Pb2V3O9 (space group P1) was studied in r²SCAN+U, where its electron density-of-states effective mass equals 7.0 m0, its effective conduction band density of states (300 K) equals 4.6e+20 cm^-3, its gap to the next-higher conduction band in the same spin channel equals 0.08 eV, its hole eff. mass equals 27 m0, its density-of-states mass md* for holes equals 9.9 m0 and its effective valence band density of states (300 K) equals 7.8e+20 cm^-3.

Within r²SCAN+rVV10, C11H17NO (space group C2) is found to have an electron density-of-states effective mass of 8.4 m0, an effective conduction band density of states (300 K) of 6.1e+20 cm^-3, a gap to the next-higher conduction band of 0.00 eV, a hole eff. mass of 12 m0, a density-of-states mass md* for holes of 7.3 m0 and an effective valence band density of states (300 K) of 5e+20 cm^-3.

Ga2SbP (space group I-42d) was studied in r2SCAN, where its electron density-of-states effective mass equals 0.77 m0, its effective conduction band density of states (300 K) equals 1.7e+19 cm^-3, its gap to the next-higher conduction band equals 0.00 eV, its hole eff. mass equals 0.36 m0, its density-of-states mass md* for holes equals 0.47 m0 and its effective valence band density of states (300 K) equals 8e+18 cm^-3.

Within r2SCAN, FePS (space group P2_1/c) is found to have an electron density-of-states effective mass of 2.3 m0, an effective conduction band density of states (300 K) of 8.5e+19 cm^-3, a gap to the next-higher conduction band of 0.41 eV, a hole eff. mass of 1.9 m0, a density-of-states mass md* for holes of 4.7 m0 and an effective valence band density of states (300 K) of 2.6e+20 cm^-3.